Simulation summary

With r2SCAN, we obtain for Ag2Pd5S (I4mm) (remark: without LO-TO splitting) an ω_max(Γ) of 341 cm^-1. Calculations on MnPt2Pd8 (C2/m) (spins ferromagnetic) with PBEsol yield an average DOS within approximately ±0.4 eV of the Fermi level of 1.357 states/eV per atom, a spin polarisation near the Fermi level of 11.42 %, a Hill shear modulus of 67.91 GPa, a Hill-averaged Young's modulus of 183.9 GPa, a largest atomic spin magnetic moment of 3.889 Bohr magnetons and a Poisson's ratio (Voigt–Reuss–Hill average) of 0.354. Calculations on Zn4CdMgTe6 (P3m1) with GW (G0W0@r2SCAN) yield a computed energy gap of 2.11 eV. Calculations on TiSnSSe3 (Cm) with rev-vdW-DF2 yield a volume per atom of 23.9 A^3/atom. With r2SCAN, we obtain for Co4P6N12S (I-43m) (remark: not the ground state) a net spin moment of 0.52 μB per atom. Calculations on TaRu (Imma) with PBEsol yield a computed energy gap of 0.00 eV. With HSE06, we obtain for Rb2SeCl4Br2 (I4/mmm) a computed energy gap of 2.92 eV. With r2SCAN, we obtain for AlCuNi (Imma) an average DOS within approximately ±0.2 eV of the Fermi level of 0.481 states/eV per atom.